Calculated properties

We ran r²SCAN on MnNi5 intermetallic (space group Amm2) (remark: metallic, and in good metals electrons carry most of the heat) and found that its B/G is 2.28, its longitudinal wave speed c_L is 5.86 km/s, its speed of sound (transverse waves) is 3.08 km/s, its Debye-averaged speed of sound is 3.45 km/s, its Debye temperature T_D is 461 K and its minimum lattice contribution to the thermal conductivity is 1.4 W m-1 K-1.

We ran r²SCAN on Co2NiPd intermetallic (space group P4/nmm) (remark: metallic, and in good metals electrons carry most of the heat) and found that its B/G is 2.30, its longitudinal wave speed c_L is 5.68 km/s, its speed of sound (transverse waves) is 2.98 km/s, its Debye-averaged speed of sound is 3.33 km/s, its Debye temperature T_D is 435 K and its minimum lattice contribution to the thermal conductivity is 1.2 W m-1 K-1.

We ran r²SCAN on CsCl-type TbZn (remark: metallic, and in good metals electrons carry most of the heat) and found that its B/G is 1.97, its longitudinal wave speed c_L is 3.61 km/s, its speed of sound (transverse waves) is 1.98 km/s, its Debye-averaged speed of sound is 2.21 km/s, its Debye temperature T_D is 233 K and its minimum lattice contribution to the thermal conductivity is 0.53 W m-1 K-1.

When C8H8Cl2O4S (space group P-1) is calculated with r2SCAN+rVV10, the B/G is 1.82, the longitudinal wave speed c_L is 3.57 km/s, the speed of sound (transverse waves) is 2.01 km/s, the Debye-averaged speed of sound is 2.23 km/s, the Debye temperature T_D is 300 K and the minimum lattice contribution to the thermal conductivity is 0.86 W m-1 K-1.

We ran r²SCAN on SrMg9Zn2 intermetallic (space group I4_1/amd) (remark: metallic, and in good metals electrons carry most of the heat) and found that its B/G is 1.27, its longitudinal wave speed c_L is 5.56 km/s, its speed of sound (transverse waves) is 3.45 km/s, its Debye-averaged speed of sound is 3.80 km/s, its Debye temperature T_D is 398 K and its minimum lattice contribution to the thermal conductivity is 0.86 W m-1 K-1.

We ran r2SCAN+U on CuFeAsO6 (space group C2/c) and found that its B/G is 2.21, its longitudinal wave speed c_L is 6.40 km/s, its speed of sound (transverse waves) is 3.40 km/s, its Debye-averaged speed of sound is 3.80 km/s, its Debye temperature T_D is 529 K and its minimum lattice contribution to the thermal conductivity is 1.6 W m-1 K-1.

We ran r²SCAN on Hf3NbZn8 intermetallic (space group R3m) (remark: metallic, and in good metals electrons carry most of the heat) and found that its B/G is 1.73, its longitudinal wave speed c_L is 4.76 km/s, its speed of sound (transverse waves) is 2.72 km/s, its Debye-averaged speed of sound is 3.02 km/s, its Debye temperature T_D is 359 K and its minimum lattice contribution to the thermal conductivity is 0.90 W m-1 K-1.

When La4AgTe2Se (space group P2/m) is calculated with r2SCAN+rVV10 (remark: metallic, and in good metals electrons carry most of the heat), the B/G is 2.42, the longitudinal wave speed c_L is 3.76 km/s, the speed of sound (transverse waves) is 1.94 km/s, the Debye-averaged speed of sound is 2.17 km/s, the Debye temperature T_D is 205 K and the minimum lattice contribution to the thermal conductivity is 0.43 W m-1 K-1.